amorphous InGaZnO4 of low density (5.53 g/cm³), Ga atom (neighbours O at 1.80, 1.85 and 1.96 Å; H at 1.56 Å; nearest metal Zn at 2.81 Å; 1.56 Å from the defect) at interstitial H (charge -1; as H on metal; nearest metals Ga at 1.6 Å, In at 2.5 Å, In at 2.5 Å, Zn at 2.6 Å and Ga at 2.6 Å) | HSE06 on r2SCAN geometries (remark: such values missed their lab check; a learned potential made the glass; usually not the lowest form at this charge) | C_Q(⁷¹Ga) 25.5 MHz | EFG asymmetry parameter η 0.48
Ga₂O₃ with an amorphous structure, Ga atom (with a share of the trapped electrons; neighbours O at 1.85, 1.92 and 1.97 Å; nearest metal Ga at 2.41 Å; 2.47 Å from the defect) at interstitial H (charge -1; as a hydroxyl; nearest metals Ga at 2.4 Å, Ga at 2.5 Å, Ga at 2.5 Å, Ga at 2.6 Å and Ga at 2.9 Å) | HSE06 on r2SCAN geometries (remark: such values missed their lab check; a learned potential made the glass; metals trap two of the electrons, and in HSE06 such forms are almost never as stable as charge +1) | C_Q(⁷¹Ga) -31.3 MHz | EFG asymmetry parameter η 0.70